Formula, System, Method, Remark, Initial-state O 1s binding-energy shift (relative to its element's mean in the defect-free film) [eV], Initial-state O 1s binding-energy shift (relative to the same atom without the defect) [eV]
amorphous InGaZnO4 generated with a cooling rate of 270 K/ps, "O atom (bonded to 1 In, 1 Ga and 2 Zn; 3.59 Å from the defect) at interstitial H (charge -1; as a hydroxyl; nearest metals Zn at 2.5 Å, Ga at 2.6 Å, Zn at 2.6 Å, Ga at 2.8 Å and In at 2.8 Å)", r2SCAN, "not checked against measurements; a learned potential made the glass; it may ionize in a larger cell; metals trap two of the electrons, and in HSE06 such forms are almost never as stable as charge +1; without the cell's charged background, about 0.2 eV higher per unit of positive charge; with the core hole its sign may differ", 0.39, 0.20